Calculated properties

Q: What does PBEsol give for NiAg2CuIr3 (Cm, #8)?
A: The formation enthalpy is 0.4 eV per atom.

Q: What does MS-PBEl give for Fr2MgS2 (Ibam)?
A: The formation enthalpy is -1.3 eV per atom.